We ran DD-RSH-CAM on a F-on-O substitution in tetragonal terbium phosphate (remark: 4f levels left out) and found that its E(+1/-1) - E_VBM is 6.31 eV and its E_CBM - E(+1/-1) is 3.68 eV.